DFT results

vacuum-separated ZrO₂ (001) slab containing 4 cation planes and constructed from the non-centrosymmetric orthorhombic structure (space group Pca2_1), polar axis along c, 1×2 supercell, 1 O²⁻ transferred from the negative to the positive surface per 53 Å² / HSE06 on r2SCAN+rVV10 geometries (remark: not checked against measurements; it may have no barrier to the lower form; only metastable; the k-mesh can miss a band edge) / ionisation energy (polarization's positive face) 7.15 eV / ionisation energy (polarization's negative face) 8.04 eV / electron affinity (polarization's positive face) 2.86 eV / electron affinity (polarization's negative face) 3.75 eV / computed band gap (counting any surface states) 4.29 eV
free-standing (110) slab of tetragonal (P42/nmc) Hf₀.₅Zr₀.₅O₂ with 8 cation layers, alternating Hf/Zr planes, 2 F substituting for each of 2 O per 26 Å² per side, indexed to a 3.6 × 3.6 × 5.2 Å cell / HSE06 on r2SCAN+rVV10 geometries (remark: this method missed its lab check; it may have no barrier to the lower form; only metastable; the k-mesh can miss a band edge) / ionisation energy (from the bulk band edge, face with the higher vacuum level) 9.04 eV / ionisation energy (from the bulk band edge, face with the lower vacuum level) 8.96 eV
free-standing (110) slab of tetragonal (P42/nmc) HfO₂ with 3 cation layers, indices defined for lattice constants 3.6, 3.6, 5.2 Å, nothing adsorbed / r2SCAN+rVV10 (remark: not checked against measurements; the film left that phase as it relaxed, and what it became depends on the search; the k-mesh can miss a band edge) / ionisation energy (mean of both faces) 7.59 eV / electron affinity (mean of both faces) 3.00 eV / computed band gap (counting any surface states) 4.59 eV
freestanding (0001)-oriented film of wurtzite GaN (P63mc, 3 cation layers thick), cell: 2×2, cell area: 35 Å², adsorbates per cell: 3 × (F⁻ on positive face + H⁺ on negative face) / HSE06 on r2SCAN+rVV10 geometries (remark: not checked against measurements; sensitive to the arrangement of H; the k-mesh can miss a band edge) / ionisation energy (polarization's positive face) 8.11 eV / ionisation energy (polarization's negative face) 4.90 eV / electron affinity (polarization's positive face) 4.80 eV / electron affinity (polarization's negative face) 1.59 eV / computed band gap (counting any surface states) 3.31 eV
free-standing (100) film of 3 cation layers cut from body-centred tetragonal (P42/mnm) ZnO, indices defined for lattice constants 5.5, 5.5, 3.3 Å, nothing adsorbed / one-shot HSE06 on r2SCAN+rVV10 orbitals and geometries (remark: not checked against measurements; the k-mesh can miss a band edge) / ionisation energy (mean of both faces) 6.84 eV / electron affinity (mean of both faces) 3.94 eV / computed band gap (counting any surface states) 2.90 eV
freestanding Al₂O₃ thin film with (001) surfaces and 6 cation layers derived from the bulk θ structure (C2/m), indexed on a 11.8 × 2.9 × 5.6 Å cell, 2×1 cell, with 1 × (O replaced by 2 F) on each face per 34 Å² cell / r2SCAN+rVV10 (remark: not checked against measurements; the k-mesh can miss a band edge) / ionisation energy (mean of both faces) 7.25 eV / electron affinity (mean of both faces) 3.33 eV / computed band gap (counting any surface states) 3.93 eV
a free-standing (-111) film of 6 cation layers cut from monoclinic (P21/c) HfO2, bare, doped with 1 Be for Hf and 1 O vacancy per 44 Å² cell, dopants in the outermost cation layer / r2SCAN+rVV10 (remark: not checked against measurements; the k-mesh can miss a band edge) / ionisation energy (face near the dopants) 7.07 eV / ionisation energy (far face) 6.75 eV / electron affinity (face near the dopants) 2.97 eV / electron affinity (far face) 2.65 eV / computed band gap (counting any surface states) 4.10 eV
isolated slab of 4 cation layers cleaved from bulk Fm-3m fluorite CeO₂ parallel to (111), pristine surface / r2SCAN+rVV10 (remark: not checked against measurements; the k-mesh can miss a band edge) / ionisation energy (mean of both faces) 6.60 eV / electron affinity (mean of both faces) 4.47 eV / computed band gap (counting any surface states) 2.13 eV
brookite TiO₂(210) (Pbca, free-standing slab, 3 cation layers), indices defined for lattice constants 9.2, 5.4, 5.1 Å, nothing adsorbed / r2SCAN+rVV10 (remark: the same calculation in HSE06 missed its lab check; the k-mesh can miss a band edge) / ionisation energy (from the bulk band edge, mean of both faces) 7.52 eV
a free-standing (100) film of 6 cation layers cut from rock salt (Fm-3m) MgO, bare / r2SCAN+rVV10 (remark: not checked against measurements; the k-mesh can miss a band edge) / ionisation energy (mean of both faces) 5.47 eV / electron affinity (mean of both faces) 1.23 eV / computed band gap (counting any surface states) 4.25 eV
free-standing (01-11) film of 4 cation layers cut from hexagonal (P-3m1) La2O3, indices defined for lattice constants 3.9, 3.9, 6.1 Å, nothing adsorbed / HSE06 on r2SCAN+rVV10 geometries (remark: not checked against measurements; the k-mesh can miss a band edge) / ionisation energy (mean of both faces) 5.64 eV / electron affinity (mean of both faces) 1.06 eV / computed band gap (counting any surface states) 4.58 eV